Within DFT (PBEsol), BaLi2Ga (R-3m) is found to have a volume of 26 Å^3/atom.
SnSiC (I-4m2) was studied in DFT (PBEsol) (remark: doubtful: it relaxed to a cell whose proportions differ from the given one's by over 8%), where its volume equals 17 Å^3/atom.
MgAgAs (P4/nmm) was studied in r2SCAN meta-GGA, where its mean density of states in a window of roughly ±0.4 eV centred on EF equals 0.059 states/eV per atom.
YLuGe2 (Pmma) (1 + 1 superlattice) was studied in r2SCAN meta-GGA, where its mean density of states in a window of roughly ±0.4 eV centred on EF equals 0.436 states/eV per atom.
Within r2SCAN meta-GGA, CsRbHfF4Br2 (Cm) (1 + 1 superlattice) is found to have an average distance d_avg from Cs to the 4 nearest atoms of 3.053 angstrom and an average distance d_avg from Rb to the 4 nearest atoms of 2.893 angstrom.
Within TPSS, rock-salt CdTe (Fm-3m) is found to have a mean density of states in a window of roughly ±0.4 eV centred on EF of 0.446 states/eV per atom.
Within r2SCAN meta-GGA, Ba4AgAuO4F2 (C2/m) (remark: doubtful) is found to have an electron band mass of 0.91 mₑ.
ordered Mo0.75W0.25Te0.5S0.5Se (Pm) (superlattice with 2/2 periodicity) was studied in rev-vdW-DF2, where its hole conductivity effective mass (directional harmonic mean) equals 1.751 mₑ.